DFT results

Task: estimate the MACE-MPA-0 (machine-learned potential) result for the neutral H interstitial (H_i) in indium arsenide (P3m1) (+2% biaxial (0001) strain, 36-atom supercell, In-rich conditions).
Answer: formation enthalpy 1.18 eV

Task: estimate the AM05 result for a neutral Mg-site vacancy (VMg) (site 2 of 2) in CaMg3H8 (Immm) (pure-element reservoirs, 24-atom supercell) (remark: doubtful: it includes the strain energy of another functional's geometry).
Answer: formation enthalpy 2.85 eV

Q: What does PET-OMAD-S (machine-learned potential) give for a neutral native In interstitial (In_i) in InGaPSb (R3m) (pure-element reservoirs, 28-atom supercell)?
A: The formation enthalpy is 1.16 eV.

Q: What does TPSS give for the neutral H interstitial (H_i) in W2S3Se (P3m1) (pure-element reservoirs, 24-atom supercell) (remark: doubtful: it includes the strain energy of another functional's geometry)?
A: The formation enthalpy is 1.43 eV.

Q: What does DFT-PBEsol give for a neutral Ga vacancy (site 1 of 2) in Ga3AlAs4 (P-4m2) (under +1% of biaxial strain in the (001) plane, 32-atom cell, from the pure elements)?
A: The formation enthalpy is 3.35 eV.

Q: What does vdW-DF-cx give for a neutral Ti vacancy (next to 6 Se) in TiMoSSe3 (P3m1) (36-atom cell, from the pure elements) (remark: doubtful: it includes the strain energy of another functional's geometry)?
A: The formation enthalpy is 4.71 eV.

Task: estimate the DFT-r2SCAN result for a neutral B interstitial in Hf2Ta3NbN6 (P-6m2) (48-atom cell, from the pure elements) (remark: doubtful: it includes the strain energy of another functional's geometry).
Answer: formation enthalpy 4.11 eV

Q: What does PBE+D3 give for the neutral N interstitial (N_i) in LaAuAl3 (I4mm) (pure-element reservoirs, 25-atom supercell) (remark: doubtful: it includes the strain energy of another functional's geometry)?
A: The formation enthalpy is -0.75 eV.

Q: What does PET-MAD-S 1.6 (machine-learned potential) give for a neutral N-on-C antisite (NC) in TaNbCN (P3m1) (pure-element reservoirs, 36-atom supercell)?
A: The formation enthalpy is -2.26 eV.

Task: estimate the PBEsol+D3 result for a neutral native O interstitial (O_i) in MgZn2O3 (Cm) (pure-element reservoirs, 36-atom supercell) (remark: doubtful: it includes the strain energy of another functional's geometry).
Answer: formation enthalpy 1.02 eV

Q: What does MACE-MPA-0+D3(BJ) (machine-learned potential) give for a neutral native Te interstitial (Te_i) in tellurium-I (pure-element reservoirs, 27-atom supercell) (remark: doubtful: it relaxed to a cell whose proportions differ from the given one's by over 8%)?
A: The formation enthalpy is 2.27 eV.

Task: estimate the SevenNet-l3i5+D3(BJ) (machine-learned potential) result for a neutral Ti-site vacancy (VTi) in ilmenite magnesium titanate (pure-element reservoirs, 40-atom supercell).
Answer: formation enthalpy 15.00 eV

Q: What does DFT (LDA) give for a neutral Al-site vacancy (VAl) (next to 1 Al and 3 S) in Al2SeS (Pmn2_1) (pure-element reservoirs, 32-atom supercell) (remark: doubtful: it includes the strain energy of another functional's geometry)?
A: The formation enthalpy is 3.11 eV.

Q: What does rSCAN give for a neutral Li-site vacancy (VLi) in NaLiO (P6_3/mmc) (pure-element reservoirs, 24-atom supercell) (remark: doubtful: it includes the strain energy of another functional's geometry)?
A: The formation enthalpy is 3.36 eV.

Task: estimate the DFT-PBE result for a neutral Al vacancy (site 1 of 3) in Zn2InAl3O8 (P1) (28-atom cell, from the pure elements).
Answer: formation enthalpy 11.03 eV

Q: What does PET-OMat-S (machine-learned potential) give for a neutral Y-site vacancy (VY) in M'-type yttrium tantalate (pure-element reservoirs, 24-atom supercell)?
A: The formation enthalpy is 14.14 eV.

Q: What does DFT (LDA) give for a neutral C-site vacancy (VC) (next to 2 Nb and 4 Ta) in TaNbC2 (P4/mmm) (pure-element reservoirs, 32-atom supercell)?
A: The formation enthalpy is 0.59 eV.

Q: What does vdW-DF-C09 give for a neutral Li-site vacancy (VLi) in layered lithium cobalt oxide (R-3m) (pure-element reservoirs, 28-atom supercell) (remark: doubtful: it includes the strain energy of another functional's geometry)?
A: The formation enthalpy is 3.03 eV.

Task: estimate the r2SCAN+rVV10 result for the neutral O interstitial (O_i) in TaMoS2Te2 (P-6m2) (pure-element reservoirs, 24-atom supercell) (remark: doubtful: it includes the strain energy of another functional's geometry).
Answer: formation enthalpy -0.59 eV

Task: estimate the DFT (LDA) result for a neutral Sn-site vacancy (VSn) in HfSnS2Se2 (P3m1) (pure-element reservoirs, 24-atom supercell) (remark: doubtful: it includes the strain energy of another functional's geometry).
Answer: formation enthalpy 3.00 eV

Q: What does DFT-r2SCAN give for a neutral Sb interstitial in Al5P2As2Sb (Imm2) (30-atom cell, from the pure elements)?
A: The formation enthalpy is 4.20 eV.

Task: estimate the DFT-r2SCAN result for a neutral native O interstitial (O_i) in α-bismuth ferrite (pure-element reservoirs, 30-atom supercell) (remark: doubtful: it includes the strain energy of another functional's geometry).
Answer: formation enthalpy 1.26 eV

Task: estimate the SCAN result for a neutral O vacancy in Ge2N2O (Cmc21) (30-atom cell, from the pure elements) (remark: doubtful: it includes the strain energy of another functional's geometry).
Answer: formation enthalpy 3.35 eV

Q: What does DFT-r2SCAN give for a neutral native O interstitial (O_i) in tungsten trioxide (P4/mmm) (+2% biaxial (001) strain, 32-atom supercell, O-rich conditions) (remark: doubtful: it includes the strain energy of another functional's geometry)?
A: The formation enthalpy is 3.19 eV.